PBEsol run on L11 CoPt, (11-20)-oriented surface, 5.3 Å film finished: work function Φ = 4.98 eV
r2SCAN+rVV10 run on Hf2 N3 Ti1 (Immm, #71), (010)-oriented surface, 4.5 Å film finished: work function Φ = 2.76 eV
PBE run on ordered Sc0.5In0.5N (R-3m, #166), (11-20)-oriented surface, 4.9 Å film finished: work function Φ = 3.73 eV
PBE run on MnP-type PtGe (Pnma), (100) surface, 5.7 Å film finished: work function Φ = 4.93 eV
WC run on Co1 Cu1 (P-6m2, #187), (11-20)-oriented surface, 7.4 Å film finished: work function Φ = 4.33 eV
PBE+D3(BJ) run on vulcanite (CuTe) (Pmmn, #59), sheet, 3 layers finished: work function Φ = 4.35 eV
WC run on AuCu3-type YSn3, (111)-oriented surface, 10.7 Å film finished: work function Φ = 3.93 eV
LDA run on Cu2Zn (C2/m), (100) surface, 7.9 Å film finished: work function Φ = 4.51 eV